Simulation summary

At the HSE level, Al2Ga3InP6 in #1 (remark: doubtful: it includes the strain energy of another functional's geometry) shows an energy of mixing from Ga2AlP3 and In2AlP3 in the Imm2 structure of 7.962 meV/atom.